Computed values

α-quartz SiO$_{2}$ (P3$_{2}$21), Nb at the Si position ($\mathrm{Nb_{Si}}$), charge -1, spin 1, about C2 symmetry, nucleus: O with 1 Si at 1.58 Å and 1 Nb at 1.97 Å, 1.97 Å from the atom with the most spin, mean of 2 alike; HSE06; p-projected spin magnetization within the atom's PAW sphere: 0.018 electrons
a free-standing (011) film of 8 cation layers cut from polar orthorhombic (Pca21) Hf0.5Zr0.5O2, polar axis c, Hf and Zr in alternate planes, with 1 × (O replaced by 2 Cl) on each face per 37 Å² cell, faces named by its polarization as cut; r2SCAN+rVV10 (remark: not checked against measurements; the film left that phase as it relaxed, and what it became depends on the search); excess energy normalised to surface area, averaged over both sides, taking the crystal and free HCl and H$_{2}$O at 0 K as zero: 0.880 J/m²; E$_{form}$ referenced to monoclinic P21/c bulk and free molecular HCl and H$_{2}$O at 0 K: 296.1 meV per cation; vacuum-level shift on going from the negatively to the positively polarised face: -0.08 eV
isolated neutral He–In diatomic system, lowest electronic state found, head-on collision, by centre-of-mass energy; scalar-relativistic ωB97M-V (remark: not checked against measurements); distance of closest approach at 1000 eV: 0.2809 Å; distance of closest approach at 3000 eV: 0.1587 Å
Si (Fd-3m), ordered substitutional alloy with As occupying 1/8 of the Si sites, neutral Si7As cell of symmetry P-43m, in tension along [111], other stresses relaxed; r2SCAN (remark: not checked against measurements; earlier instabilities weren't tested); ideal tensile strength (first maximum of the true stress): 14.9 GPa; engineering tensile strain at peak stress: 22.5 %; solute-induced relative change in the host's ideal strength in tension: -30.2 %
amorphous In-Ga-Zn oxide (In:Ga:Zn = 4:2:3), O atom (neighbours In at 2.07 Å (which has 5 O), In at 2.12 Å (6 O), In at 2.14 Å (6 O)), defect-free, quenched sample 3; r2SCAN ΔSCF (remark: not checked against measurements; a learned potential made the glass); O 1s core-level binding energy shift relative to the O average in the defect-free film: -0.73 eV
low-density amorphous InGaZnO$_{4}$ (5.53 g/cm³), O atom (bonded to 3 Ga; 2.94 Å from the defect) at an O vacancy (charge 0; the missing O was bonded to 3 In and 1 Ga; nearest metals In at 1.5 Å, Ga at 1.8 Å, In at 2.6 Å, In at 2.7 Å and Ga at 3.2 Å); r2SCAN (remark: such values missed their lab check; a learned potential made the glass; includes a lasting rearrangement of the glass); NQCC C_Q for ¹⁷O: 6.07 MHz; EFG tensor asymmetry: 0.46
wurtzite AlN, Mo at the Al position ($\mathrm{Mo_{Al}}$), charge +1, 2 unpaired electrons, no free-carrier scattering, 1e20 defects/cm³, 300 K, relaxation-time approximation; HSE06 (partly with r2SCAN force constants) + T-matrix and Boltzmann transport (remark: the same calculation in r2SCAN missed its lab check on dopants that give free carriers; the defect's scattering is probably a little low; leaves out scattering by the defect's spin or reorientation); cut-off frequency below which phonon modes account for 50% of the lattice heat conduction: 5.9 THz; phonon mean free path ℓ at which the normalised accumulated κ is 50%: 80 nm
gas-phase reaction WO2Br2 → WOBr2 + O; ωB97M-V//PBE0-D3(BJ) (remark: not checked against measurements; unsure, as CCSD(T) disagrees; a ground state's spin is unsure); bond dissociation enthalpy at 298 K: 650.5 kJ/mol; Gibbs free energy of reaction at 298 K and 1 bar: 603 kJ/mol; Gibbs free energy of reaction at 500 K and 1 bar: 571 kJ/mol; Gibbs free energy of reaction at 700 K and 1 bar: 540 kJ/mol
amorphous In-Zn-O with In:Zn = 2:1, O atom (bonded to 3 In and 1 Zn at 2.10 to 2.36 Å), defect-free, quenched sample 2; r2SCAN (remark: such values missed their lab check; a learned potential made the glass); NQCC C_Q for ¹⁷O: 2.31 MHz; EFG tensor asymmetry: 0.80
ZrSiO$_{4}$ with an amorphous structure, one He atom; PBE0-D3(BJ) on r2SCAN+rVV10 geometries (remark: not checked against measurements; a learned potential made the glass); solution energy E$_{sol}$ at the lowest-energy site (gas-phase reference, negative = bound, median over 5 simulation cells): 0.00 eV
Ni adatom on the Al-terminated (100) surface of CsCl-type NiAl, ideal cut, lowest-energy termination; PBEsol (remark: not checked against measurements; this ideal face wouldn't be stable in equilibrium); E$_{f}$,eff (300 °C, stoichiometric bulk reference): 0.36 eV
interstitial Na in amorphous Ta$_{2}$N, relaxed from the largest voids, mean over sites; r2SCAN (remark: this method missed its lab check; a learned potential made the glass; the glass settled further at some sites; a lower path may be missing; single hops understate the barrier to diffusion); migration barrier of the lowest-energy single hop, relative to its starting site: 2.53 eV; saddle-point energy of the lowest-barrier hop relative to bulk Na: 3.95 eV
fluorinated monoclinic HfO2(-111), with 18.3 F per nm², reaction Hf* + F* + Hdmae(g) → Hf(dmae)* + HF(g) (dmae = 2-dimethylaminoethoxide) at a top Hf atom (originally bonded to already come out onto the surface, 6.3 Å from its site, and has 6 F), in a rebuilt form of the surface, 1.31 nm² cell; rev-vdW-DF2//r2SCAN+rVV10 (remark: not checked against measurements; the surface has many rebuilt forms, and lower ones may exist; the surface is metastable, as it has a lower form); reaction energy of the ligand uptake step: -0.48 eV
TaC (Fm-3m), Ru migration by the vacancy mechanism, on Ta's site, paired with a vacancy of Ta; r2SCAN (remark: this method missed its lab check); extrinsic diffusion activation energy (fixed vacancy concentration): 4.48 eV
Au (Fm-3m), in shear on (111) along [-1-12], other stresses relaxed; RPBE; shear stress based on instantaneous area at a shear strain γ of 1.4%: 0.17 GPa; shear stress based on instantaneous area at a shear strain γ of 3.5%: 0.47 GPa; shear stress based on instantaneous area at a shear strain γ of 7%: 1.02 GPa
the gas-phase dissociative electron attachment e⁻ + Se(OMe) → Se + OCH3⁻; r2SCAN-D4//ωB97X-D3(BJ) (remark: not checked against measurements); E$_{th}$ (thermochemical, 0 K): 0.94 eV
ABC-type thermal ALD of Ru on Ru(0001) (A = [RuCl2(CO)3]2, B = O3, C = H2), doses: 10 Pa for 2 s then 100 Pa for 10 s then 100 Pa for 10 s, with 5 s purges; a mean-field microkinetic model on RPBE//rev-vdW-DF2 (worse than guessing on published processes) (remark: this model missed its lab check; the model has no sink for the precursor's carbon, so any that stays limits growth); lowest deposition temperature within the ALD window, scanned from 50 to 400 °C: 200 °C
wurtzite AlN with Y on 8.33% of the cation sites, (0001) film at -3% biaxial strain, one quasi-random Al44Y4N48 cell, single domain; LDA (remark: the same calculation in r2SCAN+rVV10 missed its lab check); effective piezoelectric coefficient d$_{33}$,f of a clamped film along the film normal: 3.20 pm/V
amorphous TiO$_{2}$ surface with an OH density of 4.1 nm⁻², reaction [C2H3O2]* + TiCl4 → Cl* + [C2H3O2]TiCl3* at a full inhibitor layer of acetic acid (bound by AcOH + OH* → C2H3O2* + H2O; 4.1 per nm²), 1.46 nm² cell, gas at 10 Pa; transition-state theory on r2SCAN+rVV10 (remark: not checked against measurements; from a constrained structure, not a true saddle; one patch of a glass that a learned potential made; the top lies beyond the product, and no barrier on the way was located; with estimated vibrations); log10 of the pre-exponential factor for the reaction from the adsorbed state in s⁻¹ at 250 °C: 13.1
Langmuir–Hinshelwood step WCl$_{5}$* + AlH$_{3}$* → AlH$_{3}$Cl* + WCl$_{4}$* on W(110); harmonic transition-state theory on rev-vdW-DF2 (remark: this method missed its lab check on barriers; the barrier may be far too high, as the path may not begin at the reactant's lowest pose; only an estimate, as no saddle converged); log10(k$_{f}$/s⁻¹) at 200 °C, per site at unit coverages: -0.3; log10(k$_{f}$/s⁻¹) at 300 °C, per site at unit coverages: 1.9; log10(k$_{f}$/s⁻¹) at 400 °C, per site at unit coverages: 3.6; base-10 logarithm of the per-site reverse rate constant in s⁻¹ at 300 °C and unit coverages: -5.1
amorphous Al2SiO5, reaction Si-O + NH3 → Si-NH2 + H-O of one molecule with one Si-O bond, at one 1.61 Å bond picked for a low transition state, with the attacked Si bonded to 4 O, and the leaving O to 1 Si and 1 Al at an angle of 122° to the bond; r2SCAN+rVV10 (remark: not checked against measurements; a learned potential made the glass; other bonds change too; the search is unsure in glasses with a metal); insertion energy of the intact molecule from the gas phase to a site beside the bond in the empty glass: -0.73 eV
the gas-phase dissociation VF → V + F; r2SCAN-D4//ωB97X-D3(BJ) (remark: not checked against measurements; a ground state's spin is unsure); bond dissociation energy (BDE) at 0 K: 6.23 eV
In-Ga-Zn oxide (amorphous, 2:1:1 metal atomic ratio), 99 O atoms, defect-free, quenched sample 6; r2SCAN with semicore states (remark: such values missed their lab check; a learned potential made the glass); average magnitude of the ¹⁷O quadrupole coupling constant C_Q over all O atoms: 3.43 MHz; magnitude of the ¹⁷O quadrupole coupling constant C_Q averaged over the 44 atoms with 3 metal nearest neighbors: 4.49 MHz; magnitude of the ¹⁷O quadrupole coupling constant C_Q averaged over the 55 atoms with 4 metal nearest neighbors: 2.58 MHz
OH-terminated amorphous Al$_{2}$O$_{3}$ (7.2 OH nm⁻²), Br atom (bonded to Hf, and to Al of the surface) of intact adsorbed HfBr4, coverage 0.90 per nm²; r2SCAN ΔSCF on r2SCAN+rVV10 geometries (remark: not checked against measurements; one small patch, and a learned potential made the glass; the surface is metastable, as it has a lower form; a bond of the surface opens); Br 3d5/2 CLS vs. Hf-bonded Br in gas-phase HfBr$_{4}$: -2.37 eV; initial-state part of BE(Br 3d5/2) − BE(3d5/2 of Hf-bonded Br in HfBr$_{4}$ gas): -1.56 eV; final-state component ΔE$_{final}$ of the Br 3d5/2 shift from Br bonded to Hf in HfBr$_{4}$ gas: -0.81 eV
SiBr$_{3}$Cl* on Si-terminated Mo$_{3}$Si(110); rev-vdW-DF2 (remark: this method missed its lab check on binding energies); Gibbs adsorption energy within the harmonic approximation at 200 °C and 10 Pa: 0.67 eV; Gibbs adsorption energy within the harmonic approximation at 300 °C and 10 Pa: 0.93 eV; Gibbs adsorption energy within the harmonic approximation at 400 °C and 10 Pa: 1.18 eV
bare copper(111), reaction HfCp(NMe2)3 → C11H22HfN3* + H* (by C-H scission; HfCp(NMe2)3 = (cyclopentadienyl)tris(dimethylamido)hafnium) at a full inhibitor layer of acetic acid (bound by AcOH → C2H3O2* + ½ H2; 6.7 per nm²), 1.48 nm² cell; rev-vdW-DF2//r2SCAN+rVV10 (remark: not checked against measurements; a product has no bond to the surface, and might desorb; the inhibitors move aside, over an unknown barrier); final-state energy with products adsorbed, relative to reactants at infinite separation: 0.99 eV
gaseous MnF, name: manganese monofluoride; PBE0-D3(BJ)//ωB97X-D3(BJ) (remark: not checked against measurements); vertical IE: 8.19 eV; adiabatic ionisation energy: 8.06 eV; vertical electron affinity (VEA): 1.00 eV; EA (adiabatic): 1.03 eV; anion VDE: 1.07 eV
amorphous In-Ga-Zn oxide (In:Ga:Zn = 10:1:1), In atom (bonded to 5 O at 2.10 to 2.19 Å), defect-free, quenched sample 2; r2SCAN with semicore states (remark: such values missed their lab check, which had only other elements; a learned potential made the glass); ¹¹⁵In quadrupolar coupling constant C_Q: 165 MHz
isolated neutral Cu–Pd diatomic system, lowest electronic state found; scalar-relativistic r2SCAN; energy difference ΔE between the second-lowest and lowest electronic configurations found at a separation of 2 Å: 0.37 eV; energy difference ΔE between the second-lowest and lowest electronic configurations found at a separation of 2.2 Å: 0.33 eV
atomic N adsorbed on Rh(111) precovered with 5.0 CH3C per nm², 1.01 nm² cell; r2SCAN+rVV10//rev-vdW-DF2 (remark: the same calculation in rev-vdW-DF2 missed its lab check on clean surfaces; the slab's lower magnetic state isn't used); ΔE$_{f}$ [NH$_{3}$(g)/H$_{2}$(g) reference]: 0.56 eV; ΔE$_{ads}$ relative to the clean surface (positive = weaker adsorption): 0.21 eV
NH$_{2}$/NH-terminated β-Si$_{3}$N$_{4}$(0001) (6.0 and 6.0 nm⁻², respectively), reaction N-H* + AlMe2(OiPr) → N-AlMe2* + iPrOH (first ligand exchange), 1.50 nm² cell; r2SCAN+rVV10 (remark: charges from the smooth valence density); QTAIM charge on the reacting N atom at the transition state: -1.95 e; QTAIM charge on the reacting H atom at the transition state: 0.58 e; QTAIM charge on the reacting Al atom at the transition state: 2.34 e; QTAIM charge on the reacting O atom at the transition state: -1.32 e
charge-compensated Ca-doped tetragonal HfO$_{2}$ (P42/nmc) with Ca on 3.12% of cation sites and vacancies on 1.56% of O sites, clamped to the polar phase's (111) plane at -2% biaxial strain, in its own lowest orientation, one quasi-random Hf31CaO63 cell; r2SCAN+rVV10 (remark: the tetragonal cell is distorted, and is tetragonal only on average); mean Z* of Ca: 2.54 e; mean Z* of Hf: 5.08 e; mean Z* of O: -2.54 e